Computed values

We ran PBEsol on C2 Cu1 La1 (space group Amm2) (remark: doubtful) and found that its cell length c is 6.271 Å.
We ran HSE06 on Pt2 Se4 Te2 W1 (space group C2/m) and found that its DOS within ~0.2 eV of EF is 0.603 states/eV per atom.